wurtzite AlN with Sr on 12.5% of the cation sites and Ge on 12.5% of the cation sites, stress-free, one quasi-random Al36Sr6Ge6N48 cell, uniform polarization reversal through the layered hexagonal structure / HSE06 on r2SCAN+rVV10 geometries (remark: not checked against measurements) / switching barrier 340.6 meV per formula unit
gallium zinc oxide (amorphous, 1 Ga per 2 Zn), O atom (bonded to 3 Zn at 1.86 to 1.91 Å), non-defective cell, melt-quench realization 6 / r2SCAN (remark: such values missed their lab check; a learned potential made the glass) / quadrupole coupling C_Q of ¹⁷O 4.05 MHz / field-gradient asymmetry η 0.16
indium zinc oxide (amorphous, 2 In per 1 Zn), O atom (bonded to 2 In and 2 Zn; 2.89 Å from the defect) at an O vacancy holding one H (charge -1; as H on metal; the missing O was bonded to 2 In and 1 Zn; nearest metals In at 1.4 Å, In at 2.0 Å, Zn at 3.1 Å, Zn at 3.2 Å and In at 3.7 Å) / r2SCAN (remark: not checked against measurements; a learned potential made the glass; metals trap two of the electrons, and in HSE06 such forms are almost never as stable as charge +1; includes a lasting rearrangement of the glass; without the cell's charged background, about 0.2 eV higher per unit of positive charge; with the core hole its sign may differ) / initial-state O 1s binding-energy shift (relative to its element's mean in the defect-free film) -0.35 eV / initial-state O 1s binding-energy shift (relative to the same atom without the defect) -0.16 eV
SiC(CH3)(NCH3)2_ads → Me-amd_ads + Si_ads on the (111) face of Ni, Me-amd: N,N'-dimethylacetamidinate / RPBE//rev-vdW-DF2 (remark: the saddle has no imaginary mode on a rigid slab) / activation barrier from the adsorbed reactant 0.17 eV
Ni(CO)2 adsorbed on Ni-precovered (15.6 nm⁻²) Si-terminated NiSi2(111), lateral cell area: 1.15 nm² / optB88-vdW//rev-vdW-DF2 (remark: the same calculation in rev-vdW-DF2 missed its lab check on clean surfaces) / formation energy (against Ni(s), CH4(g), H2O(g) and H2(g)) 2.26 eV / change in adsorption energy from the clean surface (positive if weaker) -0.49 eV
cubic BAs (F-43m), nitrogen at an interstitial site, charge state +1 / PBEsol (partly with r2SCAN force constants) + T-matrix (remark: not checked against measurements; from a small supercell, whose images affect the defect strongly; rough, as an atom is too loosely held to be harmonic; rough, as its distortion may be an artifact of one k-point) / lowest resonant phonon-scattering frequency (sharp or broad, from the scattering phase shifts) 3.0 THz
thermal ALD of RhAl on Al/Rh-terminated RhAl(110) from Rh(C2H4)2Cp, then Al(CH3)2Cl, then H2, doses: 10 Pa for 2 s then 100 Pa for 10 s then 100 Pa for 10 s, with 5 s purges / a mean-field microkinetic model on RPBE//rev-vdW-DF2 (worse than guessing on published processes) (remark: this model missed its lab check; the model has no sink for the precursor's carbon, so any that stays limits growth; no growth of RhAl; that may be false, as this functional puts deposition too far uphill) / net Al growth per cycle (400 °C) 0.025 atoms/nm² / net Rh growth per cycle (400 °C) 0.00 atoms/nm²
W growth on W(110) by thermal ALD, half-cycle A: WBr5, half-cycle B: CH3CH(CH3)OH, doses: 10 Pa for 2 s then 100 Pa for 10 s, with 5 s purges / a mean-field microkinetic model on r2SCAN+rVV10//rev-vdW-DF2 (worse than guessing on published processes) (remark: this model missed its lab check; no growth of W; that may be false, as this functional puts deposition too far uphill) / net W growth per cycle (100 °C) 0.00 atoms/nm² / net W growth per cycle (200 °C) 0.00 atoms/nm² / net W growth per cycle (300 °C) 0.00 atoms/nm² / net W growth per cycle (400 °C) 0.00 atoms/nm²